First-principles data

1. Cu10In5B5Se18Br2 (P1), close pair: HSE06 hybrid DFT calculated largest gap near EF 1.054 eV, calculated electronic gap between occupied and empty levels 1.054 eV
2. Mg2Cd2SeTe3 (Pm, monoclinic): r2SCAN meta-GGA Debye temperature ΘD from the average sound velocity 181.4 K
3. CsHgInCl6 (P312, trigonal): r²SCAN+D3(BJ)+SOC electron band mass 0.76 mₑ
4. Sc4In2AlN7 (Cm, monoclinic), neutral N monovacancy (site 7 of 7), 42-atom cell: r²SCAN+rVV10 calculated largest gap near EF 1.212 eV, calculated electronic gap between occupied and empty levels 0.000 eV